Calculated properties

1.85 at.% Sb-substituted Si (Fd-3m, impurity density 9.2×10²⁰ cm⁻³), periodically repeated neutral dopants, lattice constants fixed at the undoped r2SCAN values, no SOC
functional: r2SCAN meta-GGA
remark: the same calculation in HSE06 missed its lab check
calculated dopant-induced band-gap change ΔE_g between host-derived band edges: -0.019 eV

zinc-blende Si0.5Ge0.5, Co interstitial defect, ordered compound, not a random alloy, M_tot(q = +1) = 2 μB, M_tot(q = 0) = 3 μB
functional: HSE06 hybrid DFT
remark: such energies were too low in their lab check
photon energy of vertical emission on electron capture at charge +1, if radiative: 0.07 eV
vertical absorption energy for exciting an electron from the defect at charge 0 to the conduction band: 0.09 eV
vertical emission energy for radiative capture of a hole by the defect in charge state 0: 1.00 eV
vertical valence-band-to-defect transition energy, initial charge +1: 1.02 eV

aluminum–thallium neutral-atom pair in isolation, lowest-energy electronic solution found, vs. two non-interacting atoms
functional: scalar-relativistic Hartree-Fock
remark: not checked against measurements; lacks spin-orbit coupling, which matters here
interaction energy at a separation of 1.6 Å: 12.17 eV
interaction energy at a separation of 1.8 Å: 5.517 eV
interaction energy at a separation of 2 Å: 2.233 eV
interaction energy at a separation of 2.2 Å: 0.665 eV
interaction energy at a separation of 2.4 Å: -0.020 eV

dissociation of adsorbed SiH3OCH(CH3)2 into adsorbed SiH2OCH(CH3)2 and adsorbed H on the Si-terminated (021) surface of C49-TiSi2 (indexed with a < c < b)
functional: RPBE//rev-vdW-DF2
remark: not checked against measurements
reaction energy for separately adsorbed reactants and products: -0.85 eV

a-SiO2 with an OH site density of 4.1 sites/nm², reaction C8H11O3Si* + H* → C8H12O3Si at a full inhibitor layer of trimethoxy(phenyl)silane (bound by SiPh(OMe)3 + H* → SiC8H11O2* + CH4O; 2.1 per nm²), 1.45 nm² supercell
functional: transition-state theory on HSE06-D3(BJ)//r2SCAN+rVV10
remark: r2SCAN+rVV10 missed its lab check on layers' densities and losses; one patch of a glass that a learned potential made; the reference surface relaxed to a lower form; the slab has a lower form; with estimated vibrations
log10 of the forward rate constant in s⁻¹ at 250 °C: -3.9

pristine W(110), reaction HfCl4 → HfCl3* + Cl* at a full inhibitor layer of CF3COOH (bound by CF3COOH → C2OF3* + O* + ½ H2; 3.4 per nm²), less one molecule per cell,, 1.48 nm² supercell
functional: r2SCAN+rVV10
remark: an unconfirmed saddle
reacting Hf-Cl distance at the transition state: 2.75 Å
reacting Hf-W distance at the transition state: 3.14 Å
reacting Cl-W distance at the transition state: 2.98 Å

Al0.67Sc0.33N, layered hexagonal, buckling suppressed by constraint, In dopant on 2.08% of cation sites, fully relaxed, single Al31Sc16InN48 SQS
functional: DFT (PBEsol)
remark: not checked against measurements
cell length a: 3.444 Å
c-axis lattice constant: 4.282 Å

InGaZnO4 in a low-density amorphous state at 5.24 g/cm³, Zn atom (bonded to 4 O; 3.11 Å from the defect) at an O vacancy holding two H (charge +2; as one H on metal and a hydroxyl; the missing O was bonded to 1 In, 1 Ga and 1 Zn; nearest metals Ga at 1.6 Å, Zn at 2.0 Å, Zn at 3.0 Å, In at 3.0 Å and In at 3.6 Å)
functional: LAK on r2SCAN geometries
remark: such values missed their lab check; a learned potential made the glass
nuclear quadrupole coupling constant C_Q of ⁶⁷Zn: 32.0 MHz